Formula & Symmetry & Method & Result \\
\hline
MoAl$_4$ & I4/m & r2SCAN & density of states within about 0.2 eV of the Fermi level 0.479 states/eV per atom \\
BaSr$_3$CaO$_5$ & Cm & HSE06 & bulk modulus 90 GPa \\